We ran r2SCAN ΔSCF on r2SCAN+rVV10 geometries on an N atom (in C8H25N4Sn; bonded to 2 C and Sn, and to Hf of the surface) of reacted Sn(NMe2)4 (turned into C8H25N4Sn (with H from the slab, on Hf and O)) on hydroxylated m-HfO$_2$($\bar{1}$11) with 2.3 terminal OH, 2.3 bridging OH and 2.3 H$_2$O per nm² (coverage = 0.76/nm2) (remark: not checked against measurements; other products may be lower) and found that its N 1s core-electron binding energy shift (ΔCEBE) relative to N attached to 2 C and one Sn in gaseous Sn(N(CH3)2)4 is -0.43 eV, its initial-state contribution to the N 1s core-level shift relative to N bonded to 2 C and Sn in gas-phase Sn(NMe2)4 is 0.86 eV and its relaxation contribution to the N 1s BE shift relative to N bonded to 2 C and Sn in the free Sn(NMe2)4 molecule is -1.29 eV.
When a B$_\text{N}$ center in c-BN (charge +4, atom: N with 5 B at 1.53 to 1.80 Å, 1.6 Å from the defect) is calculated with r2SCAN ΔSCF (remark: such values missed their lab check), the N 1s core-level binding energy shift from the defect-free crystal is 3.59 eV, the initial-state N 1s binding-energy shift with respect to the pristine crystal is 3.98 eV and the final-state relaxation contribution to the N 1s BE shift from the perfect-lattice value is -0.39 eV.
We ran r2SCAN ΔSCF on r2SCAN+rVV10 geometries on an N atom (bonded to 2 C and Hf, and to Si of the surface) of intact adsorbed Hf(NMe2)4 on Si0.5Ge0.5(100)-(2×1), with one Cl on each dimer atom (coverage 0.82 per nm²) (remark: not checked against measurements; one random arrangement of the alloy; at best metastable, as a reacted form is lower) and found that its N 1s binding energy minus that of N bonded to 2 C and one Hf in Hf(NMe2)4 gas is 1.70 eV, its initial-state N 1s binding energy shift (vs. N bound to 2 C and Hf in gaseous TDMAH) is 3.35 eV and its final-state relaxation part of the N 1s chemical shift relative to N bonded to 2 C and one Hf in an isolated Hf(NMe2)4 molecule is -1.65 eV.
When an N atom (in C6H16N2Zr; bonded to 2 C and Zr; accepting an H bond from O; one of 2 alike) of the adsorbed product of the step O-H* + O-Zr(NEtMe)3* → (O)2Zr(NEtMe)2* + HNEtMe (earlier: Zr(NEtMe)4 binds at O-H and loses NEtMe as HNEtMe) on hexagonal La$_2$O$_3$(0001) hydroxylated to 10.0 OH groups/nm² (coverage = 0.83/nm2) is calculated with PBEsol ΔSCF on r2SCAN+rVV10 geometries (remark: not checked against measurements; one of several forms of this termination; the surface is metastable, as it has a lower form; the product may have lower forms; a little less sure, as it converged slowly), the N 1s core-level shift with respect to N bound to 2 C and Zr in gaseous Zr(NEtMe)4 is -1.90 eV.
When the N$_\text{O}$–S$_\text{O}$ center in beta-Ga$_2$O$_3$ (charge +3, on the O site with 3 Ga at 1.84 to 1.94 Å, atom: N with 1 S at 1.62 Å and 3 Ga at 1.95 to 2.26 Å, part of the defect) is calculated with PBEsol ΔSCF on r2SCAN geometries (remark: such values missed their lab check), the ΔE$_B$(N 1s) relative to N_O (q = -1) is 3.24 eV.
When an N atom (in C6H18N3Sn; bonded to 2 C and Sn; one of 3 alike) of the adsorbed product of the step O-H* + Sn(NMe2)4 → O-Sn(NMe2)3* + HNMe2 on Si(100)-(2×1) with every dimer capped by one OH and one H, the OH groups aligned on one side of the row (coverage = 0.85/nm2) is calculated with HSE06 ΔSCF on r2SCAN+rVV10 geometries (remark: not checked against measurements; the surface is metastable, as it has a lower form; the product may have lower forms), the N 1s core-electron binding energy shift (ΔCEBE) relative to N attached to 2 C and one Sn in gaseous Sn(N(CH3)2)4 is -0.13 eV.
When an N atom (in C2H5N; bonded to 2 C, and to 2 Ir of the surface) of the adsorbed product of the step NMe2* → MeN=CH2* + H* (earlier: NMe2 is adsorbed alone) on bare Ir(111) surface (coverage = 0.98/nm2) is calculated with r2SCAN ΔSCF on r2SCAN+rVV10 geometries (remark: not checked against measurements; the product may have lower forms), the core-level N 1s binding-energy shift (relative to N bonded to H and 2 C in gaseous HNMe2, after adding the adsorbate-free surface's work function) is -0.82 eV, the initial-state part of the N 1s shift (relative to N bonded to H and 2 C in gaseous HNMe2, after adding the adsorbate-free surface's work function) is 3.52 eV and the final-state (screening) part of the N 1s shift (relative to N bonded to H and 2 C in gaseous HNMe2, after adding the adsorbate-free surface's work function) is -4.34 eV.
We ran PBEsol ΔSCF on HSE06 geometries on an N atom (bonded to 3 Si at 1.76 to 1.78 Å; 2.4 Å from the defect's centre; 0.2 Å into the Si from the interface) at an O vacancy (charge 0; 0.5 Å into the amorphous Si2N2O from the interface) in a stack of Si2N2O on Si(001) (remark: atoms' shifts narrowly missed their lab check; one small model of the interface) and found that its N 1s chemical shift relative to the same atom in the absence of the defect is 0.16 eV, its initial-state term of ΔE$_B$(N 1s) relative to the same atom in the defect-free model is 0.24 eV and its N 1s ΔBE, final-state part (with defect minus without, same atom) is -0.08 eV.
We ran HSE06 ΔSCF on an N atom (bonded to 1 H at 1.01 Å and 2 Si at 1.76 to 1.77 Å; 2.4 Å from the defect's centre; 1.2 Å into the amorphous Si3N4 from the interface) at an N vacancy (charge -1; 2.2 Å into the amorphous Si3N4 from the interface) in a stack of Si(111) with an overlayer of Si$_3$N$_4$ (remark: atoms' shifts narrowly missed their lab check; one small model of the interface) and found that its N 1s binding energy shift relative to the average inside the defect-free amorphous Si$_3$N$_4$ is 0.05 eV.
When an N atom (in C6H18N3Zr; bonded to 2 C and Zr; one of 3 alike) of the adsorbed product of the step Ge-H* + Zr(NMe2)4 → Ge-Zr(NMe2)3* + HNMe2 on Ge(100)-(2×1), with one H on each dimer atom (coverage 0.78 per nm²) is calculated with PBEsol ΔSCF on r2SCAN+rVV10 geometries (remark: not checked against measurements; the product may have lower forms), the N 1s XPS chemical shift referenced to nitrogen bonded to 2 C and Zr in gaseous tetrakis(dimethylamido)zirconium(IV) is 0.04 eV.
When an N atom (in C12H30MoN4; bonded to 2 C and Mo, and to W of the surface) of reacted Mo(NtBu)2(NMe2)2 (split into C10H24MoN3 (on W) and C2H6N (on W)) on bare W(110) surface (coverage = 0.67/nm2) is calculated with r2SCAN ΔSCF on r2SCAN+rVV10 geometries (remark: not checked against measurements; other products may be lower), the core-level N 1s binding-energy shift (relative to N bonded to 2 C and Mo in gaseous Mo(NtBu)2(NMe2)2, after adding the adsorbate-free surface's work function) is -0.11 eV, the initial-state part of the N 1s shift (relative to N bonded to 2 C and Mo in gaseous Mo(NtBu)2(NMe2)2, after adding the adsorbate-free surface's work function) is 1.84 eV and the final-state (screening) part of the N 1s shift (relative to N bonded to 2 C and Mo in gaseous Mo(NtBu)2(NMe2)2, after adding the adsorbate-free surface's work function) is -1.95 eV.
When an N atom (in C8H21N2Si; bonded to 2 C and Si; one of 2 alike) of reacted SiH2(NEt2)2 (split into C8H21N2Si (on O) and H (on Mo)) on Mo(110), with half a layer of O in threefold hollows (2×1) (coverage 0.55 per nm²) is calculated with PBEsol ΔSCF on r2SCAN+rVV10 geometries (remark: not checked against measurements; other products may be lower), the core-level N 1s binding-energy shift (relative to N bonded to 2 C and Si in gaseous SiH2(NEt2)2, after adding the adsorbate-free surface's work function) is -0.32 eV.
When an N atom (in C8H24N4Ta; bonded to 2 C and Ta; one of 2 alike) of the adsorbed product of the step O-H* + Ta(NMe2)5 → O-Ta(NMe2)4* + HNMe2 on OH-terminated m-ZrO$_2$(001) (7.5 bridging OH nm⁻²) (coverage = 0.93/nm2) is calculated with PBEsol ΔSCF on r2SCAN+rVV10 geometries (remark: not checked against measurements; the product may have lower forms), the core-level N 1s binding-energy shift relative to N bonded to 2 C and Ta in gaseous Ta(NMe2)5, a mean over 5 such atoms is -0.13 eV.
When the N$_\text{C}$–Si$_\text{C}$ center in 4H-SiC (4H polytype, charge -1, on the C site with 4 Si at 1.89 Å and the C site with 4 Si at 1.88 to 1.90 Å, atom: N with 4 Si at 1.78 to 2.14 Å, part of the defect) is calculated with HSE06 ΔSCF on r2SCAN geometries (remark: such values missed their lab check), the ΔE$_B$(N 1s) relative to N_C (q = +1) is -2.43 eV.
We ran r2SCAN ΔSCF on r2SCAN+rVV10 geometries on an N atom (bonded to H, C and Si, and to Si of the surface; donating an H bond to N; N-C 1.51 Å, N-Si 2.17 Å, N-surface Si 1.74 Å) of intact adsorbed SiH2(NHtBu)2 on bare β-Si$_3$N$_4$ (0001) surface (coverage = 0.67/nm2) (remark: not checked against measurements; the surface is metastable, as it has a lower form; partly dissociated, with a bond stretched by over 18%; at best metastable, as a reacted form is lower) and found that its core-level N 1s binding-energy shift (relative to N bonded to H, C and Si in gaseous SiH2(NHtBu)2) is 0.28 eV, its initial-state part of the N 1s shift (relative to N bonded to H, C and Si in gaseous SiH2(NHtBu)2) is 1.78 eV and its final-state (screening) part of the N 1s shift (relative to N bonded to H, C and Si in gaseous SiH2(NHtBu)2) is -1.50 eV.
When an N atom (in H7N3Ta; bonded to 3 H and Ta) of the adsorbed product of the step N-H* + N-Ta(NH2)4* → (N)2Ta(NH2)3* + NH3 (earlier: TaCl5 binds at N-H and loses Cl as HCl, then NH3 replaces the grafted group's Cl with NH2, releasing HCl (four times)) on AlN(10$\bar{1}$0) with 1 ML of NH$_2$ on Al and 1 ML of H on N (1 ML = one per top-layer atom of that element) (coverage = 1.08/nm2) is calculated with r2SCAN ΔSCF on r2SCAN+rVV10 geometries (remark: not checked against measurements; one NH2 had gained or lost an atom beforehand, which the equation doesn't show; the product may have lower forms), the N 1s XPS peak shift in binding energy, referenced to N with 3 bonded H neighbours in NH$_3$ vapour is -0.05 eV, the initial-state component of the N 1s binding energy shift with respect to N coordinated by 3 H atoms in gaseous NH$_3$ is 1.50 eV and the final-state contribution to the N 1s core-level shift relative to N bonded to 3 H in gas-phase NH$_3$ is -1.55 eV.
When an N atom (bonded to 3 Ga at 1.87 to 1.94 Å and 1 Ge at 2.03 Å; bonded to the added Ge; 1.6 Å into the GaN from the interface at the Ga face (0001) of GaN) at a Ga dangling bond (backed by three N) with Ge in place of the Ga (charge 0; 0.4 Å into the GaN from the interface at the Ga face (0001) of GaN) in a stack of SiO$_2$/GaN system (polar GaN orientations) is calculated with PBEsol ΔSCF on HSE06 geometries (remark: atoms' shifts narrowly missed their lab check; one small model of the interface), the N 1s chemical shift relative to the same atom in the absence of the defect is -0.06 eV, the initial-state term of ΔE$_B$(N 1s) relative to the same atom in the defect-free model is 0.09 eV and the N 1s ΔBE, final-state part (with defect minus without, same atom) is -0.15 eV.
When an N atom (bonded to 5 Ta at 2.03 to 2.17 Å; 3.2 Å from the defect's centre; 2.7 Å into the electrode from the electrode's outer plane) at interstitial O (3.3 Å into the electrode from the electrode's outer plane) in a stack of TaN(001)/a-SiO$_2$/TaN(001) MIM structure with 4.0 added oxygen atoms per nm² is calculated with PBEsol ΔSCF on r2SCAN geometries (remark: atoms' shifts narrowly missed their lab check; one small model of the interface; includes a wider rearrangement of the stack), the N 1s chemical shift relative to the same atom in the absence of the defect is -1.28 eV, the initial-state term of ΔE$_B$(N 1s) relative to the same atom in the defect-free model is -1.34 eV and the N 1s ΔBE, final-state part (with defect minus without, same atom) is 0.06 eV.
We ran PBEsol ΔSCF on HSE06 geometries on an N atom (bonded to 2 H at 1.03 to 1.04 Å, 1 Si at 1.79 Å and 1 Ga at 1.99 Å; bonded to the added H; 1.2 Å into the amorphous Si3N4 from the interface at the metal face (0001) of Al0.25Ga0.75N) at interstitial H (charge +1; 1.8 Å into the amorphous Si3N4 from the interface at the metal face (0001) of Al0.25Ga0.75N) in a stack of Si3N4 on the polar faces of Al0.25Ga0.75N (remark: atoms' shifts narrowly missed their lab check; one small model of the interface; includes a wider rearrangement of the stack; a bond of the stack has broken; includes this model's interface dipole; not converged with the cell's size) and found that its N 1s binding energy shift referenced to the average in the interior of defect-free Al$_{0.25}$Ga$_{0.75}$N is 1.53 eV and its initial-state term of the N 1s XPS chemical shift, measured from the mean peak position within the Al$_{0.25}$Ga$_{0.75}$N layer of the defect-free model is 0.62 eV.
We ran PBEsol ΔSCF on r2SCAN+rVV10 geometries on an N atom (bonded to 2 C and Hf; one of 2 alike) of intact adsorbed Hf(NMe2)4 on surface-hydroxylated anatase TiO$_2$(001) (4.7 OH_t/nm²) (coverage = 0.78/nm2) (remark: not checked against measurements; the real surface's full reconstruction is left out; at best metastable, as a reacted form is lower) and found that its N 1s binding energy minus that of N bonded to 2 C and one Hf in Hf(NMe2)4 gas is -0.05 eV.
When an N atom (bonded to 4 Ga at 1.92 to 1.97 Å; 3.2 Å from the defect's centre; 6.0 Å into the GaN from the interface at the N face (000-1) of GaN) at an N vacancy (charge +1; 6.0 Å into the GaN from the interface at the N face (000-1) of GaN) in a stack of Si$_3$N$_4$/GaN system (polar GaN orientations) is calculated with PBEsol ΔSCF on HSE06 geometries (remark: atoms' shifts narrowly missed their lab check; one small model of the interface), the N 1s chemical shift relative to the same atom in the absence of the defect is 0.38 eV, the initial-state term of ΔE$_B$(N 1s) relative to the same atom in the defect-free model is 0.48 eV and the N 1s ΔBE, final-state part (with defect minus without, same atom) is -0.10 eV.
When an N atom (in C6H18N3Zr; bonded to 2 C and Zr, and to Al of the surface; one of 2 alike) of reacted ZrCp(NMe2)3 (split into C6H18N3Zr (on Al and O) and C5H5 (on Al)) on bare α-Al2O3(0001) (coverage 0.73 per nm²) is calculated with PBEsol ΔSCF on r2SCAN+rVV10 geometries (remark: not checked against measurements; other products may be lower), the nitrogen 1s core-level binding-energy shift relative to gas-phase CpZr(NMe2)3 N bonded to 2 C and Zr, averaged over 3 atoms is 0.91 eV.